DFT results

| compound | space group | case | functional | remark | result |
|---|---|---|---|---|---|
| MgO2 | Pa-3 | B substituting for O, 6.25% B | vdW-DF-cx | - | total spin magnetic moment of the cell 1 Bohr magnetons; maximum local spin moment 0.127 Bohr magnetons |
| K2SCl6 | Fm-3m | neutral point defect Cl_S, 36 atoms/cell | MS-PBEl | - | total spin magnetic moment of the cell 0.999 Bohr magnetons; maximum local spin moment 0.302 Bohr magnetons |
| potassium hexafluoronickelate(IV) | Fm-3m | neutral point defect V_F, 36 atoms/cell | mTASK | - | total spin magnetic moment of the cell 1 Bohr magnetons; maximum local spin moment 0.902 Bohr magnetons |
| ramsdellite TiO2 | Pnma | Cu substituting for Ti, 1 in 8 | AK13 | - | total spin magnetic moment of the cell 1 Bohr magnetons; maximum local spin moment 0.541 Bohr magnetons |
| RhCoZnSn | F-43m | point defect Mn_Co, doped with 25% manganese | HSE06 | doubtful | total spin magnetic moment of the cell 8.809 Bohr magnetons |
| AlOCl | - | neutral Cl vacancy in a sheet, 24-atom cell | PBEsol | - | total spin magnetic moment of the cell 1 Bohr magnetons; maximum local spin moment 0.136 Bohr magnetons |
| BeCdZn2S4 | Cm | point defect P_S (site 1 of 8), 1-in-16 replacement | PBEsol | doubtful | total spin magnetic moment of the cell 0.109 Bohr magnetons; maximum local spin moment 0.032 Bohr magnetons |
| Cs2ScTlI6 | R-3 | point defect Se_I, 1-in-18 replacement | r2SCAN | - | total spin magnetic moment of the cell 1 Bohr magnetons; maximum local spin moment 0.363 Bohr magnetons |
| In3P2As | P63mc | neutral P vacancy (site 1 of 2), 36-atom cell | r2SCAN | doubtful: the moment doesn't fit the electron count, so bands are partly filled on this k-mesh | total spin magnetic moment of the cell 0.875 Bohr magnetons; maximum local spin moment 0.097 Bohr magnetons |
| Mg2Cd3ZnSe6 | Cm | neutral point defect V_Mg (site 1 of 2), 36 atoms/cell | HSE06 | doubtful | total spin magnetic moment of the cell 2 Bohr magnetons |
| TlCdCrCl6 | P312 | neutral point defect Cd_Cl, 27 atoms/cell | r2SCAN+rVV10 | - | total spin magnetic moment of the cell 10 Bohr magnetons; maximum local spin moment 3.503 Bohr magnetons |
| MnAt2 | C2/m | neutral point defect Li_i, 36 atoms/cell | r2SCAN | doubtful | total spin magnetic moment of the cell 0.000 Bohr magnetons; maximum local spin moment 4.607 Bohr magnetons |
| rubidium copper trichloride | I4/mmm | neutral point defect V_Rb, 40 atoms/cell | MS-PBEl | - | total spin magnetic moment of the cell 1 Bohr magnetons |
| KCuSe | P63/mmc | point defect P_Se, 1-in-8 replacement | HLE16 | doubtful | total spin magnetic moment of the cell 0.351 Bohr magnetons; maximum local spin moment 0.076 Bohr magnetons |
| In8Te2Se3S3 | - | point defect N_Se (site 3 of 3) in a sheet, 1-in-6 replacement | PBEsol | - | total spin magnetic moment of the cell 1 Bohr magnetons; maximum local spin moment 0.441 Bohr magnetons |
| β-MgMoO4 | C2/m | Ti substituting for Mg (site 2 of 2), 1 in 4 | PBEsol | - | total spin magnetic moment of the cell 2 Bohr magnetons; maximum local spin moment 0.761 Bohr magnetons |
| Co3Zn | P-6m2 | neutral point defect V_Zn, 36 atoms/cell | r2SCAN | doubtful | total spin magnetic moment of the cell 47.73 Bohr magnetons |
| LiCd2GaS4 | I-42m | neutral point defect V_Li, 32 atoms/cell | r2SCAN | - | total spin magnetic moment of the cell 0.999 Bohr magnetons; maximum local spin moment 0.128 Bohr magnetons |
| LaTaO4 | Cmc21 | Rh substituting for Ta, 12.5% Rh | PBEsol | - | total spin magnetic moment of the cell 2 Bohr magnetons; maximum local spin moment 0.847 Bohr magnetons |
| L12 TiCo3 | Pm-3m | point defect W_Ti, 1-in-8 replacement | PBEsol | doubtful | total spin magnetic moment of the cell 0.001 Bohr magnetons; spin polarisation in the vicinity of the Fermi level -4.64 % |
| Fr2ZnTe2 | C2/c | point defect Bi_Te, 1-in-12 replacement | PBEsol | - | total spin magnetic moment of the cell 1 Bohr magnetons; maximum local spin moment 0.299 Bohr magnetons |
| Cu6MnWSe8 | P-4m2 | neutral point defect Se_Cu (site 2 of 3), 32 atoms/cell | vdW-DF2 | - | total spin magnetic moment of the cell 6.999 Bohr magnetons; maximum local spin moment 3.307 Bohr magnetons |
| Rb2LiLuCl6 | Fm-3m | point defect Se_Cl, doped with 16.7% selenium | PBEsol+SOC | - | total spin magnetic moment of the cell 0.989 Bohr magnetons; maximum local spin moment 0.468 Bohr magnetons; maximum on-site orbital magnetic moment (absolute value) 0.155 Bohr magnetons |
| CsNaTiO3 | Cmcm | point defect P_O (6-fold site), 1-in-18 replacement | r2SCAN | - | total spin magnetic moment of the cell 1 Bohr magnetons; maximum local spin moment 0.477 Bohr magnetons |
| LaCu2O4 | I41/a | point defect Cd_Cu, 1-in-8 replacement | r2SCAN | - | total spin magnetic moment of the cell 3 Bohr magnetons |
| hexagonal cadmium telluride | - | point defect Ir_Cd, 1-in-18 replacement | PBEsol | doubtful: the moment doesn't fit the electron count, so bands are partly filled on this k-mesh | total spin magnetic moment of the cell 1.5 Bohr magnetons; maximum local spin moment 0.618 Bohr magnetons |
| GaF3 | Cmcm | neutral F vacancy (site 4 of 4), 24-atom cell | OFR2 | - | total spin magnetic moment of the cell 1 Bohr magnetons; maximum local spin moment 0.340 Bohr magnetons |
| NiBF5 | C2/c | - | PBEsol | - | total spin magnetic moment of the cell 8 Bohr magnetons; maximum local spin moment 1.692 Bohr magnetons |
| ScGeTaO6 | P42nm | Pb substituting for Sc, 1 in 4 | HSE06 | doubtful: the k-mesh, or the interpolation on it, may be too coarse | total spin magnetic moment of the cell 0.000 Bohr magnetons; maximum local spin moment 0.000 Bohr magnetons |
| InMn2GaO6 | R3 | neutral point defect V_In, 40 atoms/cell | TASK | - | total spin magnetic moment of the cell 29 Bohr magnetons; maximum local spin moment 3.930 Bohr magnetons |
| UMnO4 | Imma | point defect Cu_Mn, 1-in-4 replacement | r2SCAN | doubtful: the moment doesn't fit the electron count, so bands are partly filled on this k-mesh | total spin magnetic moment of the cell 15.06 Bohr magnetons; maximum local spin moment 4.291 Bohr magnetons |
| MgNi2 | Fd-3m | point defect Co_Ni, 1-in-16 replacement | AM05 | doubtful | total spin magnetic moment of the cell 2.11 Bohr magnetons |